DFT results

Calculations on ordered Ta0.5Nb0.5O2 (#160) with r²SCAN yield an electronic DOS in a window of about ±0.2 eV centered on the Fermi energy of 0.881 states/eV per atom.